First-principles data

a-SiO2 with 4.1 surface OH sites per nm², band of the bend of OH bonded to Si (mixed with the motion of the slab's own bonds; the 3rd highest in wavenumber of 3 such; one mode per cell) at the reacting site after the step O-H* + O-MoCl4* → (O)2MoCl3* + HCl (earlier: MoCl5 binds at O-H and loses Cl as HCl), 1.5 nm² surface cell / rev-vdW-DF2 (remark: such values missed their lab check in r2SCAN+rVV10; one small patch, and a learned potential made the glass; another conformer than in r2SCAN+rVV10; the product may have lower forms) / harmonic wavenumber: 869 cm-1
adsorbate-free Si(100) with tilted dimers in a p(2×2) arrangement, band of the bend of CH bonded to two C and Hf (mixed with the C-C stretch of CH bonded to two C and Hf; the 4th highest in wavenumber of 6 such; 2 modes per cell) at the reacting site after the step HfCp(NMe2)3 → Hf(C5H5)(NMe2)2* + NMe2*, 1.2 nm² surface cell / DFT (PBEsol) (remark: the product may have lower forms) / harmonic wavenumber (intensity-weighted mean): 1004 cm-1
a-InGaZnO4 with 6.9 surface OH sites per nm², band of the symmetric C-H stretch of CH3 bonded to C (one mode per cell) at the reacting site after the step O-H* + ZnEt2 → O-ZnEt* + C2H6, 1.2 nm² surface cell / rev-vdW-DF2 (remark: such values missed their lab check in r2SCAN+rVV10; one small patch, and a learned potential made the glass; the product may have lower forms) / harmonic wavenumber: 2915 cm-1
zinc-blende carborundum, N_C–C_Si pair, 3C polytype, charge +1, C3v symmetry, local vibrational mode: the only one, 2-fold degenerate / HSE06 at r²SCAN's lattice (remark: may lie within the host's longitudinal optical band) / harmonic wavenumber: 1028 cm-1